La₄Sc₃InO₁₂ (lanthanum scandium indium oxide) (P1̄, no. 2) by DFT-PBEsol => energy of mixing from LaInO3 and LaScO3 in the Pnma structure 0.815 meV/atom